DFT results

At the SOGGA11 level, substitutional lead on the aluminum site (site 1 of 5) in Al5PSb4 (R3m, #160) (site fraction 1/20) (remark: doubtful: the moment doesn't fit the electron count, so bands are partly filled on this k-mesh) shows a net spin magnetic moment per cell of 0.556 μ_B and a maximum site-projected spin moment of 0.071 μ_B.